Calculated properties

monoclinic Sr2Y4Cu2Fe2O13 (C2/c) / r²SCAN+U / largest atomic moment 3.67 μB / magnetisation 0.00 T / lead of parallel spins over the best other order -9 meV per magnetic atom